Calculated properties

When Ga3Al5P5As3 (Cm) is calculated with r2SCAN, the lattice parameter a is 25.70 Å, the b is 3.923 Å and the lattice constant c is 6.792 Å.

When ordered Ti0.5Zr1.5Pd (P4mm) is calculated with r2SCAN, the lattice parameter a is 3.265 Å, the lattice constant c is 10.70 Å, the theoretical density is 7.775 g/cm³, the average nearest-neighbour interatomic distance is 2.846 Å and the mean Ti–neighbor distance (14 nearest neighbors) is 3.055 Å.

We ran r2SCAN+D3(BJ) on Br substituting for S in TaSn3SSe7 (P3m1) (1 in 4) and found that its lattice parameter a is 3.735 Å, its lattice constant c is 24.92 Å, its mean distance between the dopant and its 3 nearest neighbours is 2.871 Å and its relative change in mean atomic volume is 1.275 %.

When Sc5SiSe4 (I4/m) is calculated with r2SCAN, the lattice parameter a is 8.668 Å, the lattice constant c is 5.451 Å, the theoretical density is 4.612 g/cm³, the average nearest-neighbour interatomic distance is 2.666 Å and the shortest interatomic distance is 2.605 Å.

When a Pd dopant on a Co site (site 2 of 2) in Ni15PtCo4 (P4/mmm) (x_Pd = 25%) is calculated with r2SCAN, the lattice parameter a is 3.574 Å, the lattice constant c is 17.38 Å, the mean distance between the dopant and its 12 nearest neighbours is 2.553 Å and the relative change in mean atomic volume is 1.991 %.

We ran r2SCAN on WRbCl6 (R-3m) and found that its lattice parameter a is 9.549 Å and its lattice constant c is 8.605 Å.

When a Sr dopant on a Hf site in OII-HfO2 (1 out of 16) is calculated with r2SCAN, the lattice parameter a is 5.623 Å, the b is 3.359 Å, the lattice constant c is 6.504 Å, the mean distance between the dopant and its 9 nearest neighbours is 2.507 Å and the relative change in mean atomic volume is 3.335 %.

We ran r2SCAN on Co2NiSi3 (P-3m1) and found that its lattice parameter a is 3.897 Å, its lattice constant c is 4.787 Å, its theoretical density is 6.878 g/cm³, its average nearest-neighbour interatomic distance is 2.365 Å and its shortest interatomic distance is 2.359 Å.

We ran r2SCAN on Zr12AgAl3 (P4/mmm) and found that its lattice parameter a is 4.380 Å and its lattice constant c is 17.55 Å.

When ZnPtSr2 (P21/m) is calculated with r2SCAN, the lattice parameter a is 6.162 Å, the b is 4.448 Å, the lattice constant c is 8.813 Å, the theoretical density is 6.327 g/cm³, the average nearest-neighbour interatomic distance is 2.867 Å and the angle between the a and c axes of the conventional cell is 108.8 °.

When Si substituting for C (next to 2 Ta, 1 W and 3 Zr) in Zr3Ta2WC6 (P1) (1 in 18) is calculated with PBEsol, the lattice parameter a is 3.241 Å, the b is 6.468 Å, the lattice constant c is 7.199 Å, the mean distance between the dopant and its 6 nearest neighbours is 2.450 Å and the relative change in mean atomic volume is 2.918 %.

When a La dopant on a Ce site in a sheet of CeH2P2O6 (1 out of 4) is calculated with PBEsol, the lattice parameter a is 5.773 Å, the distance between the outermost atomic planes is 6.295 Å, the mean distance between the dopant and its 6 nearest neighbours is 2.375 Å and the ΔA_atom/A_atom is 1.691 %.